diffusion of the Cu vacancy along the Σ5 (310)[001] symmetric tilt grain boundary in θ-CuAl2; DFT-PBEsol (remark: not checked against measurements); segregation energy from the same defect in bulk CuAl2 (negative if bound): -0.26 eV